Simulation summary

cubic Y2O3 (No. 206), cobalt replacing yttrium, charge -2, spin 1, on the Y site with 6 O at a mean 2.28 Å, about C1 symmetry, nucleus: Co with 3 O at 2.01 to 2.09 Å, part of the defect and with the most spin / PBEsol on HSE06 geometries (remark: not checked against measurements) / quadrupolar coupling constant CQ of ⁵⁹Co: 47.6 MHz
sinoite (Si2N2O), cobalt replacing silicon, charge -2, spin 3/2, about C1 symmetry, nucleus: Co with 1 O at 1.87 Å and 3 N at 1.95 to 1.96 Å, part of the defect and with the most spin / DD-PBE0 on HSE06 geometries (remark: not checked against measurements) / quadrupolar coupling constant CQ of ⁵⁹Co: 48.0 MHz
zircon-type HfSiO4, cobalt replacing hafnium, charge 0, spin 5/2, about Cs symmetry, nucleus: Co with 6 O at 1.98 to 2.12 Å, part of the defect and with the most spin / PBEsol on HSE06 geometries (remark: not checked against measurements) / quadrupolar coupling constant CQ of ⁵⁹Co: 65.1 MHz